KPbTbBr6 (space group P-31c) | r²SCAN+rVV10 shifted to the HSE06 gap (remark: 4f levels left out) | absorption threshold for vertical transitions at α = 1 μm⁻¹: 5.15 eV | computed absorption onset relative to the band gap: 0.14 eV | absorption threshold for vertical transitions at α = 10 μm⁻¹: 5.15 eV | direct-transition absorption coefficient α(589 nm): 0.00 per μm | ideal solar conversion efficiency of a 0.5 micron thick PV cell without phonon-assisted absorption: 0.0 %
Hf3Pt4 (space group R-3) | r2SCAN | computed VBM–CBM gap: 0.00 eV
Cu2FeInSe4 (space group I-42m) | r2SCAN | energy separation to the next valence band of the same spin: 0.09 eV
Ca2SnO4 (space group Pccn) | r2SCAN | n(Sn 5s) per atom summed over filled states: 0.6 | DOS-weighted average of E − E_VBM over occupied Sn 5s states: -6.29 eV | n(Sn 5p) per atom summed over filled states: 0.9 | DOS-weighted average of E − E_VBM over occupied Sn 5p states: -3.36 eV | n(O 2p) per atom summed over filled states: 5.2 | DOS-weighted average of E − E_VBM over occupied O 2p states: -1.45 eV
Sc3Sb2Te (space group Immm) | r²SCAN+rVV10 | bare conduction-electron plasma energy Ep: 3.72 eV | lowest unscreened intraband plasma energy over electric-field directions: 3.64 eV | lowest plasmon energy ħω_pl: 16.09 eV | solar absorptance αs (opaque): 60 % | VLT (10 nm film): 36 % | hyperbolic window width: 0.00 eV
HfCuAg (space group P4/nmm) | r2SCAN | absorption cross section per unit volume of a small sphere in water from 400 to 700 nm: 15 μm²/μm³ | absorption cross section per unit volume of a small sphere in water from 700 to 1350 nm: 5.2 μm²/μm³
MgTiRh (space group P4/nmm) | r2SCAN | reflectivity at 450 nm: 57 % | reflectivity at 550 nm: 59 % | reflectivity at 633 nm: 63 % | reflectivity at 650 nm: 62 %
CaNiIr2Ga4 (space group R-3m) | r2SCAN | heat of formation: -0.51 eV atom⁻¹
KZnSb (space group P63/mmc) | r²SCAN+rVV10 shifted to the HSE06 gap | computed absorption onset relative to the band gap: 0.02 eV | absorption threshold for vertical transitions at α = 10 μm⁻¹: 1.65 eV | direct-transition absorption coefficient α(589 nm): 11 per μm | ideal solar conversion efficiency of a 0.5 micron thick PV cell without phonon-assisted absorption: 32.2 %
CaIrZn4 (space group Pmma) | r2SCAN | bare conduction-electron plasma energy Ep: 3.87 eV | lowest unscreened intraband plasma energy over electric-field directions: 3.08 eV | lowest plasmon energy ħω_pl: 13.29 eV | negative of the ratio of the real to the imaginary part of the permittivity at 633 nm: 0.66 | solar absorptance αs (opaque): 36 % | VLT (10 nm film): 31 %
Pb3TcO6 (space group Cmc21) | r²SCAN+rVV10 | hole effective mass along the a axis: 3.0 m_e | effective hole mass parallel to b: 15 m_e | mh* (∥ c): 46 m_e
FeCo2Ge4 (space group C2/m) | r2SCAN | single-crystal elastic constant C46: 2.2 GPa